Within PBE0-D3(BJ)//ωB97X-D3(BJ), the gas-phase dissociative ionization e⁻ + PHMe2 → PMe2⁺ + H + 2 e⁻ (remark: not checked against measurements) is found to have a thermochemical threshold energy at 0 K of 11.21 eV.

SiClF3 adsorbed on Si-terminated tetragonal MoSi2(112) was studied in detailed balance with unit sticking on r²SCAN+rVV10//rev-vdW-DF2 (remark: the same calculation in rev-vdW-DF2 missed its lab check on binding energies), where its log10 of the desorption rate constant in s⁻¹ (200 °C) equals 12.9, its log10 of the desorption rate constant in s⁻¹ (300 °C) equals 13.3 and its log10 of the desorption rate constant in s⁻¹ (400 °C) equals 13.5.

the loss of one F atom from adsorbed AlF2 to the Rh(211) surface, leaving AlF* and F* was studied in harmonic transition-state theory on optB88-vdW//rev-vdW-DF2 (remark: the same calculation in rev-vdW-DF2 missed its lab check on barriers), where its log10 of the forward rate constant in s⁻¹ (200 °C) equals 4.2, its log10 of the forward rate constant in s⁻¹ (300 °C) equals 5.7, its log10 of the forward rate constant in s⁻¹ (400 °C) equals 6.7 and its log10 of the backward rate constant in s⁻¹ (300 °C, per site at unit coverages) equals 9.1.

An O atom (bonded to 1 H at 0.96 Å and 2 Al at 1.89 to 1.99 Å; bonded to the added H; 2.6 Å into the amorphous Al2O3 from the interface) at interstitial H (charge +1; 1.9 Å into the amorphous Al2O3 from the interface) in a stack of bilayer of a-HfO2 on top of a-Al2O3 was studied in HSE06 hybrid DFT (remark: one small model of the interface), where its intrinsic-atomic-orbital (IAO) charge of O (ground state) equals -0.74 e.

The tungsten-oxygen pair (W_Hf–O_i) in monoclinic HfO2 (lowest-energy configuration for each charge state) was studied in HSE06 hybrid DFT (remark: the supercell may bias an open shell's anisotropy; not checked against measurements), where its slope of the formation energy with tensile biaxial strain in the (001) plane (charge -1, Fermi level at the valence band top) equals 118 meV/% and its slope of the formation energy with tensile strain under uniaxial stress along [100] (charge -1, Fermi level at the valence band top) equals 70 meV/%.

Within HSE06 at r²SCAN's lattice, Bi on Si's site next to C on Si's site in diamond cubic Si [Fd-3m] (charge 0, C3v symmetry) is found to have a mean distance from C to 3 Si neighbours (for the defect's C, 64-site cell, one k-point) of 1.941 Å.

Within r²SCAN+rVV10, the reaction C7H5O* + H2 → benzaldehyde + H* at a full inhibitor layer of benzaldehyde (bound by benzaldehyde → C7H5O* + ½ H2; 2.0 per nm²) on bare W(110) surface (1.48 nm² periodic slab model) (remark: this method missed its lab check on layers' densities and losses) is found to have a reaction energy (from the separated reactants to the adsorbed products) of -1.20 eV, a reaction energy (from the separated reactants to the separated products) of 3.59 eV and a desorption energy of the gaseous product of 4.79 eV.

O2 adsorbed on the Ru (10-15) facet was studied in r²SCAN+rVV10//rev-vdW-DF2 (remark: the same calculation in rev-vdW-DF2 missed its lab check on binding energies; some starts fell apart, so it may be short-lived), where its harmonic free energy of adsorption at 10 Pa (200 °C) equals -1.62 eV, its harmonic free energy of adsorption at 10 Pa (300 °C) equals -1.38 eV and its harmonic free energy of adsorption at 10 Pa (400 °C) equals -1.14 eV.

Within r2SCAN meta-GGA, Ar trapped at a vacancy of Al in RuAl [Pm-3m, #221] (Ar with 7 Al and 7 Ru neighbors, one Ru leaving its site to form the antisite Ru_Al) is found to have a vibrational energy ħω of Ar in the fixed host (lowest of three modes) of 23 meV, a vibrational energy ħω of Ar in the fixed host (middle of three modes) of 24 meV and a vibrational energy ħω of Ar in the fixed host (highest of three modes) of 24 meV.

Within DD-PBE0 on HSE06 geometries, the magnesium-phosphorus pair (Mg_Si–P_Si) in α-quartz SiO2 [P3221, #154] (charge 0, spin 1/2, about C1 symmetry, nucleus: Si with 4 O at 1.58 to 1.64 Å, 4.02 Å from the atom with the most spin) (remark: HSE06, which gave the structure, may spread the hole too far; the isotropic part lacks core polarization) is found to have an isotropic ²⁹Si hyperfine coupling a of 1.60 MHz and an axial ²⁹Si hyperfine coupling b (A∥ = a + 2b) of -0.41 MHz.

the splitting of CH3C(CH2)N* into CH3CN* and CH2* on the CoSi2(111) surface with silicon as the outermost layer was studied in r²SCAN+rVV10//rev-vdW-DF2 (remark: the same calculation in rev-vdW-DF2 missed its lab check), where its activation barrier from the adsorbed reactant equals 1.54 eV.

A Zn atom (neighbours O at 1.95, 1.96, 2.04 and 2.25 Å; nearest metal Zn at 2.64 Å; 1.75 Å from the defect) at an O vacancy (charge +1; the missing O was bonded to 2 In and 1 Zn; nearest metals Zn at 1.8 Å, In at 2.2 Å, In at 2.3 Å, Zn at 3.2 Å and Zn at 3.3 Å) in amorphous In-Zn-O with In:Zn = 1:3 was studied in LAK on r²SCAN geometries (remark: not checked against measurements; a learned potential made the glass; it may ionize in a larger cell; the isotropic part lacks core polarization; this form is never the stable one in HSE06), where its isotropic ⁶⁷Zn hyperfine coupling equals 3.7 MHz, its principal ⁶⁷Zn hyperfine value (smallest in size) equals -1.2 MHz, its principal ⁶⁷Zn hyperfine value (middle in size) equals 2.5 MHz and its principal ⁶⁷Zn hyperfine value (largest in size) equals 9.8 MHz.

Within LAK on r²SCAN geometries, an O atom (bonded to 2 In and 2 Zn; 3.83 Å from the defect) at an O vacancy (charge 0; the missing O was bonded to 1 In, 1 Ga and 1 Zn; nearest metals Ga at 1.6 Å, In at 2.4 Å, Zn at 2.5 Å, Zn at 2.8 Å and In at 3.0 Å) in InGaZnO4 (amorphous, quench rate = 270 K/ps) (remark: such values missed their lab check; a learned potential made the glass; it may ionize in a larger cell) is found to have a quadrupole coupling C_Q of ¹⁷O of 2.25 MHz.

the reaction Mo(OH)Cl4* → MoOCl4* + H* on Si-terminated Mo3Si(110) was studied in harmonic transition-state theory on rev-vdW-DF2 (remark: this method missed its lab check on barriers), where its log10 of the forward rate constant in s⁻¹ (200 °C) equals 4.0, its log10 of the forward rate constant in s⁻¹ (300 °C) equals 5.6, its log10 of the forward rate constant in s⁻¹ (400 °C) equals 6.7 and its log10 of the backward rate constant in s⁻¹ (300 °C, per site at unit coverages) equals 5.3.

N on O's site next to interstitial H in beta-Ga2O3 [C2/m] (charge +1, spin 1/2, on the O site with 3 Ga at a mean 1.87 Å, about C1 symmetry, nucleus: H with 1 O at 1.05 Å, part of the defect, 3.29 Å from the atom with the most spin) was studied in HSE06 hybrid DFT (remark: this charge is never the stable one), where its principal ¹H hyperfine value (smallest in size) equals -1.90 MHz, its principal ¹H hyperfine value (middle in size) equals -1.91 MHz and its principal ¹H hyperfine value (largest in size) equals 3.96 MHz.

the aqueous [TiO(C6H4O2)(OH)2]²⁻ ion (square pyramidal, singlet, ligand bound by 2 phenolic O; ligand, in any protonation state: catecholate) was studied in ωB97M-V/SMD//B3LYP-D4 with 12 explicit outer waters, where its total intrinsic atomic orbital charge on the outer waters equals -0.51 e.

A neutral missing carbon atom in TiC [Fm-3m, #225] (element-rich limits at μ_i = μ_i(pure element) or where a vacancy formation energy reaches zero, other compounds neglected) was studied in RPBE on r²SCAN geometries (remark: not checked against measurements), where its formation energy (Ti-rich) equals 0.00 eV and its formation energy (C-rich) equals 0.50 eV.

The reaction BuSH → C4H9S* + H* (by C-H scission; BuSH = butanethiol) on bare Ir(111) surface (in-plane cell area 1.02 nm², pressure of the gas 10 Pa) was studied in transition-state theory on r²SCAN+rVV10 (remark: this method missed its lab check on sticking probabilities; with estimated vibrations), where its log10 of the prefactor of the reaction from the adsorbed state in s⁻¹ (250 °C) equals 13.0 and its log10 of the rate constant of the reaction from the adsorbed state in s⁻¹ (250 °C) equals 7.0.

atomic H adsorbed on Si/Ti-terminated Ti5Si3(0001) was studied in rev-vdW-DF2 (remark: the program warned about an electronic state), where its work function change on adsorption (one adsorbate per 1.44 nm²) equals -0.02 eV and its highest harmonic wavenumber of the adsorbate equals 1125 cm-1.

the reactant complex of the gas-phase reaction HfCl4 + SiF(OH)(OSiH3)2 → Hf(OSiF(OSiH3)2)Cl3 + HCl (singlet; second reactant: a molecular model of a silanol beside a fluoride; surface modeled: silica) was studied in r²SCAN-D4//ωB97X-D3(BJ) (remark: not checked against measurements), where its enthalpy at 298 K relative to the separated reactants equals -66.6 kJ/mol.

The (101) surface of NbAl3 [I4/mmm] (outer planes as cut: Al/Al/Al/Nb at depths of 0.0/0.9/1.8/2.6 Å, axes: 3.8 × 3.8 × 8.6 Å) was studied in r²SCAN+rVV10//rev-vdW-DF2 (remark: not checked against measurements), where its surface energy (at mid-range chemical potentials) equals 2.2 J/m2.

MoF6* → MoF5* + F* on Mo(110) precovered with 5.3 H/nm² (periodic surface cell of 1.12 square nanometres) was studied in RPBE//rev-vdW-DF2 (remark: DFT didn't follow the whole path; the saddle is mainly another motion than the bond's breaking; further bonds break past the saddle), where its activation barrier from the adsorbed reactant equals 0.78 eV.

LaCuSn [P63/mmc, #194] (r2SCAN-optimized geometry) was studied in HSE06 + Boltzmann transport with a constant relaxation time (remark: the same calculation in r2SCAN missed its lab check on Hall coefficients for a constant mean free path; the mean Hall coefficient's sign depends on the scattering that is assumed; so anisotropic that a polycrystal's value can lie far from the mean), where its ordinary weak-field Hall coefficient at 295 K (negative if electron-like) (field along a) equals 18.5 ×10⁻¹⁰ m³/C, its ordinary weak-field Hall coefficient at 295 K (negative if electron-like) (field along c) equals 25.6 ×10⁻¹⁰ m³/C and its ordinary weak-field Hall coefficient at 295 K (negative if electron-like) (averaged over directions) equals 20.9 ×10⁻¹⁰ m³/C.

Within PBEsol with a finer k-mesh on r²SCAN+rVV10 geometries, a zero-bias MIM junction of FE Hf0.5Zr0.5O2(001) (Pca2_1) with W(110) on both sides (film: 8 cation layers, ordered alloy, single domain, electrodes: BCC W strained to film, interfaces: abrupt, polarization reference: cubic fluorite) (remark: the same calculation in r2SCAN+rVV10 missed its lab check; includes any change in the interface's bonding) is found to have a change in the electron barrier on polarization switching (pointing away from the electrode minus toward it) of -0.23 eV.

A substitutional zirconium impurity at the gallium site in zinc-blende GaP [F-43m, #216] (defects of charge +1 at 1 × 10²⁰ cm⁻³, no scattering by free electrons or holes) was studied in PBEsol (partly with r²SCAN force constants) + T-matrix and Boltzmann transport (remark: the same calculation in r2SCAN missed its lab check on dopants that give free carriers; from a small supercell, whose images affect the defect strongly), where its lattice thermal conductivity at 300 K (with only the defect's mass change) equals 80.9 W/(m K).

Within ωB97M-V//ωB97X-D3(BJ), the gas-phase dissociation (CF3)2CO⁻ → CF3CO + CF3⁻ (parent molecule: hexafluoroacetone) (remark: not checked against measurements) is found to have a dissociation energy at 0 K of 3.13 eV.

Within a collision-limit estimate on CCSD(T)//PBE0-D3(BJ), the gas-phase reaction SeH(OSiMe3) → SeH + OSiMe3 (remark: not checked against measurements) is found to have a log10 of an upper bound on the high-pressure rate constant in s⁻¹ (200 °C) of -11.8, a log10 of an upper bound on the high-pressure rate constant in s⁻¹ (300 °C) of -6.7 and a log10 of an upper bound on the high-pressure rate constant in s⁻¹ (400 °C) of -3.1.

the gas-phase ion-pair formation e⁻ + Mo(O)Me → MoMe⁺ + O⁻ + e⁻ was studied in r²SCAN-D4//ωB97X-D3(BJ) (remark: not checked against measurements), where its thermochemical threshold energy at 0 K equals 12.15 eV.

Within transition-state theory on r²SCAN+rVV10, one Xe atom in phosphosilicate glass (PSG) with P:Si = 1:8 (Si32P4O74 model) (at the bottleneck of one simulation cell, centered 2.83 Å from the nearest atom of the unperturbed glass, shortest guest–host contact Xe···O 3.06 Å) (remark: not checked against measurements; the glass is a bond-switching model; bonds of the glass change; the gas only turns or shifts at the saddle; counted from a lower form of the glass; uncertain by an order of magnitude or more; a real film may be far more permeable) is found to have a log10 of the permeability in mol/(m s Pa) (that cell's, dilute gas, 25 °C) of -48.5, a log10 of the permeability in mol/(m s Pa) (that cell's, dilute gas, 200 °C) of -35.9, a log10 of the permeability in mol/(m s Pa) (that cell's, dilute gas, 400 °C) of -29.5 and a log10 of the permeability in mol/(m s Pa) (that cell's, dilute gas, 900 °C) of -23.0.

Within r²SCAN+rVV10//rev-vdW-DF2, Al(Me-amd)I adsorbed on Al/Ni-terminated NiAl(110) (Me-amd: N,N'-dimethylacetamidinate) (remark: the same calculation in rev-vdW-DF2 missed its lab check) is found to have a formation energy (against Al(s), CH4(g), NH3(g), HI(g) and H2(g)) of 1.04 eV.

Within RPBE on rescaled r²SCAN geometries, B trapped at a vacancy of N in TaN [P-6m2, #187] (nearest neighbors of B: 6 Ta) (remark: not checked against measurements) is found to have a binding energy of interstitial B to the vacancy (positive if they attract, without zero-point energy) of 7.04 eV and a binding energy of interstitial B to the vacancy (positive if they attract, with zero-point energy from r2SCAN) of 7.03 eV.

HfCl4 adsorbed on a full inhibitor layer of bis(dimethylamino)dimethylsilane (bound by SiMe2(NMe2)2 + H* → SiC4H12N* + C2H7N; 1.8 per nm²) on amorphous Al2O3 with 7.2 OH/nm² (1.11 nm² periodic slab model) was studied in transition-state theory on ωB97M-V//r²SCAN+rVV10 (remark: not checked against measurements; one patch of a glass that a learned potential made; the slab has a lower form; with estimated vibrations), where its Arrhenius activation energy of molecular desorption (250 °C) equals 1.67 eV, its log10 of the rate constant of molecular desorption in s⁻¹ (150 °C) equals -1.2, its log10 of the rate constant of molecular desorption in s⁻¹ (250 °C) equals 2.6 and its log10 of the rate constant of molecular desorption in s⁻¹ (350 °C) equals 5.2.